intermetallic Pd2AgSn2 in P3m1 by PBEsol -> unit cell dimension a 4.434 angstrom, cell parameter along the c axis 5.602 angstrom, ρ_calc 9.717 g/cm3, avg. NN distance rNN 2.693 angstrom, smallest interatomic separation 2.619 angstrom
niobium pentoxide (Nb2O5) in Pmmn, (010) slab, 6.4 Å film by MACE-MPA-0 (machine-learned potential) -> surface energy γ 0.70 J/m2